Computed values

* GeSi3 (R3m), (11-20) surface, 9.7 Å film, hydrogen-capped: LDA electron affinity 3.78 eV
* M'-type YTaO4(010) surface, 16.6 Å thin film: LDA electron affinity 3.75 eV
* Mo3S4Se2, two-dimensional structure: HSE06@PBE electron affinity 3.53 eV
* 3R-MoS2 (R3m), two-dimensional structure, 2 monolayers: r2SCAN (remark: doubtful) electron affinity 4.27 eV; vs experimental value: MoS2 (P63/mmc): electron affinity 4 eV
* marcasite-type OsP2(010) surface, 8.8 Å thin film: PBEsol electron affinity 5.22 eV
* W3S5Te (Cm), sheet, 1 layer: HSE06@PBE (remark: doubtful) electron affinity 2.96 eV
* GeSi5(100) surface (I-4m2), film thickness: 5.9 Å, termination: H: HSE06@PBE electron affinity 3.01 eV
* CoAlO3(10-11) surface (R-3), 7.9 Å thin film: LDA electron affinity 5.94 eV
* AlBNSb (P3m1), (11-20) surface, 6.8 Å film: PBEsol electron affinity 4.07 eV
* Ge2PBr, sheet, under +2% of biaxial strain in its plane: PBE electron affinity 4.39 eV
* Ca2NBr(11-20) surface (R-3m), 5.5 Å thin film: PBE+D3 electron affinity 2.28 eV
* ordered Sb2Se0.5S2.5, two-dimensional structure: PBE+D3 (remark: doubtful) electron affinity 5.23 eV
* ordered Hf0.5Zr0.5S2 (P2/m), two-dimensional structure, 2 monolayers: r²SCAN+D3(BJ)-ATM electron affinity 5.25 eV
* BeSnAs2(11-20) surface (R3m), 8.0 Å thin film: HSE06 electron affinity 4.33 eV
* Y2ScAlO6 (P-6m2), (11-20) surface, 3.5 Å film: WC electron affinity 2.00 eV
* K2CdZnBi2 (P-6m2), (11-20) surface, 4.8 Å film: PBE electron affinity 2.52 eV
* PbSnSe2(11-20) surface (R-3m), 8.5 Å thin film: HSE06@PBE electron affinity 3.55 eV
* ordered Mg2Si0.5Ge0.5(101) surface (P4/mmm), 7.2 Å thin film: LDA electron affinity 2.95 eV
* YScInN3(100) surface (C2/m), 14.7 Å thin film: r2SCAN electron affinity 2.36 eV
* MgTe, (10-10) film, about 12 Å thick: PBE+D3+SOC electron affinity 3.22 eV
* ordered Si0.5Ge0.5(100) surface (Iba2), film thickness: 10.2 Å, termination: H: r2SCAN electron affinity 3.99 eV
* β-Si3N4(0001) surface (P6_3/m), 5.9 Å thin film: PBEsol electron affinity 3.98 eV; vs experimental value: Si3N4 (amorphous): electron affinity 2.1 eV
* ordered Mg0.5Cd0.5S(11-20) surface (P3m1), 8.2 Å thin film: PBEsol electron affinity 3.88 eV
* Bi2BrCl5, sheet: PBEsol (remark: doubtful) electron affinity 4.34 eV
* HfSe2, sheet, under -0.8% of biaxial strain in its plane: PBEsol electron affinity 5.06 eV
* ordered Ga0.6Al0.4P(11-20) surface (R3m), 3.9 Å thin film: PBE electron affinity 3.73 eV
* Pb4SnSe4Te(11-20) surface (R3m), 4.3 Å thin film: PW91 electron affinity 3.37 eV
* B1 ZnO(001) surface, 4.3 Å thin film: HSE06@PBE electron affinity 4.07 eV; vs experimental value: ZnO (P63mc): electron affinity 4.35 eV (approximate)
* cuprite-type Ag2O(111) surface, 5.4 Å thin film: LDA electron affinity 5.04 eV
* SrCdZnAs2(11-20) surface (P3m1), 6.5 Å thin film: PBEsol electron affinity 3.55 eV
* ordered Sc0.8In0.2N(100) surface (C2/m), 13.8 Å thin film: HSEsol electron affinity 3.23 eV
* TiHf2S6, two-dimensional structure: r2SCAN electron affinity 5.59 eV